DFT results

With r2SCAN meta-GGA, we obtain for PtBe4Al in R-3m a ΔEf of -0.42 eV per atom.
With Boltzmann equation in r2SCAN, we obtain for dolomite CaMg(CO3)2 in R-3 a fractional contribution of intermode tunnelling to κph at room temperature from the phonon Boltzmann equation in r2SCAN of 5.00 %, a lattice thermal conductivity anisotropy ratio κ_max/κ_min at room temperature (BTE, r2SCAN) of 1.22, a lattice thermal conductivity along the least conductive direction at room temperature (BTE, r2SCAN) of 6.27 W/m·K, an average relative linewidth ⟨Γ/ω⟩ at room temperature from the r2SCAN phonon Boltzmann equation of 1.80 % and a lattice thermal conductivity (κxx + κyy + κzz)/3 at room temperature in r2SCAN of 7.18 W/m·K. Measurements on CaMg(CO3)2 (R-3) find a thermal conductivity of 5.3 W/(m K) (dolomite, 293 K).
With r2SCAN meta-GGA, we obtain for MgNi in Pm-3m a volume per atom of 13.7 Å3/atom.
With HSE06+D3, we obtain for WMo3Se2S6 in P3m1 a computed Eg of 1.18 eV.
With Boltzmann equation in PET-MAD, on a structure that the potential relaxed and DFT didn't, we obtain for AlGe2P in R3m (temperature: 300, grain: 20) an average phonon thermal conductivity at room temperature from Boltzmann transport with an ML potential of 42.81 W/m·K, a largest eigenvalue of the κl tensor at room temperature (MLIP + BTE) of 46.77 W/m·K, a LTC in the most thermally resistive direction at room temperature from the phonon Boltzmann equation with MLIP force constants of 34.91 W/m·K, a max-to-min anisotropy ratio of the phonon thermal conductivity at room temperature from BTE calculations with a machine-learned force field of 1.34, a direction-averaged LTC in the isotopically pure limit at room temperature (MLP-based phonon BTE) of 46.90 W/m·K and an average fractional linewidth Γ/ω at room temperature from the phonon BTE with an ML potential of 0.39 %.
With r2SCAN+rVV10, we obtain for Te3Se4 in C2/c a ρ_calc of 5.73 g/cm^3, an energy above the convex hull of competing phases of 79 meV atom⁻¹, an E_coh of 2.55 eV per atom and a DOS at EF of 0.33 per eV per atom.
With r2SCAN meta-GGA, we obtain for FeNi2 in Immm a ΔEf of -0.08 eV per atom.
With r2SCAN+rVV10, we obtain for K2AuAsS4 in P21/m a ρ_calc of 3.79 g/cm^3, an energy above the convex hull of competing phases of -7 meV atom⁻¹ and an E_coh of 3.38 eV per atom.